Within RPBE//r²SCAN+rVV10, the etch step (*O)2SiF2 + HCl(g) + NH3(g) → (*O)SiClF2 + *OH + NH3(g) (HCl breaking the Si-O back bond, with NH3 as the proton's relay) on (0001)-oriented α-quartz (SiO$_2$) with 9.7 × 10¹⁴ geminal surface hydroxyls per cm² (periodic slab with a lateral area of 1.44 nm²) (remark: not checked against measurements; a better way to the gas may need less) is found to have a desorption energy E$_{des}$ of the volatile product of 0.03 eV.
The etch step (*N)2SiF2 + HF(g) + H2O(g) → (*N)SiF3 + *NH + H2O(g) (HF breaking the Si-N back bond, with H2O as the proton's relay; once the site has reacted with 1 HF; the site also has a dative bond to *NH2) on β-Si$_3$N$_4$(0001) surface with 6.0 OH groups and 6.0 NH groups per nm² (periodic slab with a lateral area of 1.50 nm²) was studied in HSE06-D3(BJ)//r²SCAN+rVV10 (remark: not checked against measurements; a better way to the gas may need less; the surface is metastable, as it has a lower form), where its desorption energy E$_{des}$ of the volatile product equals 0.46 eV.